At the r²SCAN level, the ScMgIn(0001) surface in P6$_3$/mmc, No. 194 shows a surface energy of 1.1 J/m².

According to r²SCAN, the Hf$_2$Mn$_3$Ni(01-15) surface in R-3m, No. 166 has a surface energy of 2.2 J/m².

According to r²SCAN, the NaAg$_3$HfS$_4$(100) surface in P-43m, No. 215 (remark: may be polar) has a surface energy of 0.7 J/m².

According to PBEsol, the Hf$_2$CuSi$_4$(111) surface in Cmcm, No. 63 has a surface energy of 2.0 J/m².